We ran DFT (r2SCAN) on Cs2AgIn2GaTe6 (C2/c) (temperature: 300) and found that its lattice thermal conductivity along the most conductive direction at 300 K (BTE, r2SCAN) is 0.40 W/(m·K), its r2SCAN-BTE orientationally averaged lattice thermal conductivity at 300 K in the isotopically pure limit is 0.34 W/(m·K), its τ$_{4ph}$⁻¹/τ$_{tot}$⁻¹ for heat-carrying modes (r2SCAN-BTE, T = 300 K) is 20.2 %, its phonon MFP at 50% of cumulative κ$_{L}$ at 300 K from the Boltzmann transport equation with r2SCAN is 20.3 nm, its κ$_{ph}$,a (300 K, r2SCAN BTE) is 0.40 W/(m·K) and its lattice thermal cond. κ$_{latt}$ ∥ b (T = 300 K, r2SCAN, Boltzmann eq.) is 0.40 W/(m·K).
When wurtzite MgS (P6$_{3}$mc, hexagonal) is calculated with r2SCAN+rVV10, the Debye velocity v$_{D}$ is 3.52 km s⁻¹, the longitudinal sound velocity along the fastest direction is 6.62 km s⁻¹, the minimum sound velocity over all directions is 3.06 km s⁻¹, the Z$_{ac}$ (polycrystalline) is 13.5 MRayl and the Cahill minimum thermal conductivity κ$_{min}$ at 300 K is 0.79 W/(m·K).
We ran r2SCAN+rVV10 on BiHgSrNa (Amm2, orthorhombic) and found that its ρ$_{calc}$ is 6.56 g/cc, its ΔE vs. competing phases is 110 meV atom⁻¹, its cohesive energy per atom is 2.19 eV/atom and its DOS at E$_{F}$ is 0.25 per eV per atom.
When MgH2 (phase not stated) is measured, the formation enthalpy is -76 kJ/mol, or -0.263 eV/atom (from standard enthalpy of decomposition to metal and H2). We ran HSE06+D3 on MgH2 (Cmce) and found that its E$_{form}$ is -0.17 eV/atom.
When Ba2Hf2Si3O12 (P212121) is calculated with DFT (r2SCAN), the modulus of rigidity (G) is 51 GPa and the tensile modulus is 125 GPa.
We ran r2SCAN+U on Cr$_{7}$Au$_{3}$O$_{12}$ (P$\bar{3}$1m, trigonal) and found that its ρ$_{calc}$ is 7.72 g/cc and its ΔE vs. competing phases is 55 meV atom⁻¹.
We ran DFT (r2SCAN) on NdN (P6$_{3}$mc, hexagonal) and found that its clamped-ion dielectric permittivity ε(∞) is 6.82, its lowest optical phonon frequency at Γ is 129 cm⁻¹, its ω$_{max}$(Γ) with LO–TO splitting is 564 cm⁻¹ and its average polar-mode frequency ⟨ω⟩ is 297 cm⁻¹.
Experiment gives AlTi2C (P63/mmc) a bulk modulus of 139.6 GPa (polycrystal, 298 K, resonant ultrasound spectroscopy). When H-phase AlTi$_{2}$C is calculated with DFT (r2SCAN), the K$_{0}$ is 147 GPa.
When RuGd$_{3}$O$_{7}$ (Cmc2$_{1}$, orthorhombic) is calculated with hybrid DFT (HSE06), the calculated bandgap energy is 2.16 eV.
We ran DFT (r2SCAN) on orthorhombic ZnSiN$_{2}$ (temperature: 300, grain: 20) and found that its lattice contribution to the c-axis thermal conductivity at 300 K from Boltzmann transport theory at the r2SCAN level is 60.21 W/(m·K).
We ran r2SCAN+rVV10 on SnBaRb$_{2}$Te$_{4}$ (P2$_{1}$2$_{1}$2, orthorhombic) and found that its ρ$_{calc}$ is 4.84 g/cc, its ΔE vs. competing phases is 6 meV atom⁻¹ and its cohesive energy per atom is 3.33 eV/atom.
When ordered KIn$_{0.5}$Ga$_{0.5}$Sn$_{2}$ (P2$_{1}$2$_{1}$2$_{1}$, orthorhombic) is calculated with Boltzmann equation in r2SCAN+rVV10, the off-diagonal share of the lattice thermal conductivity at 300 K from r2SCAN Boltzmann transport is 16.65 %, the max-to-min anisotropy ratio of the phonon thermal conductivity at 300 K from r²SCAN BTE calculations is 1.15, the 300 K lattice thermal conductivity (LTC) in the lowest-κ direction from r2SCAN Boltzmann transport calculations is 1.03 W/(m·K), the ⟨Γ/ω⟩ (phonon BTE, r2SCAN, 300 K) is 2.62 % and the direction-averaged lattice contribution to the thermal conductivity at 300 K from Boltzmann transport theory at the r2SCAN level is 1.10 W/(m·K).
We ran DFT (r2SCAN) on ordered Mg$_{0.75}$Cd$_{0.25}$Se$_{0.125}$S$_{0.875}$ (P$\bar{4}$m2, tetragonal) and found that its κ$_{ph}$,a (300 K, r2SCAN BTE) is 11.03 W/(m·K), its lattice thermal cond. κ$_{latt}$ ∥ b (T = 300 K, r2SCAN, Boltzmann eq.) is 11.03 W/(m·K), its lattice contribution to the c-axis thermal conductivity at 300 K from Boltzmann transport theory at the r2SCAN level is 3.55 W/(m·K), its phonon MFP at 50% of cumulative κ$_{L}$ at 300 K from the Boltzmann transport equation with r2SCAN is 29.6 nm, its r2SCAN-BTE orientationally averaged lattice thermal conductivity at 300 K in the isotopically pure limit is 8.90 W/(m·K) and its τ$_{4ph}$⁻¹/τ$_{tot}$⁻¹ for heat-carrying modes (r2SCAN-BTE, T = 300 K) is 12.6 %.
We ran r2SCAN, with independent particles on Y$_{3}$C (Immm, orthorhombic) and found that its k$_{film}$(248 nm) is 1.24 and its Re(ñ) of the film at 248 nm is 1.46.
We ran phonons alone in r2SCAN, at 300 K on Ni$_{3}$CoSi$_{8}$ (C2/m, monoclinic) (spin-orbit: if heavy) and found that its r2SCAN electron-phonon resistivity at 300 K, SOC-corrected where applicable is 6.73 μΩ cm and its electron λ$_{mfp}$ (300 K, r2SCAN, any SOC correction applied) is 36.9 nm.
Measurements on YOF (rhombohedral, R-3m) find a density of 5.23 g/cm³ (powder, X-ray density, X-ray diffraction). We ran DFT (r2SCAN) on tetragonal YOF and found that its ρ$_{calc}$ is 5.14 g/cc, its ΔE vs. competing phases is 17 meV atom⁻¹ and its cohesive energy per atom is 6.81 eV/atom.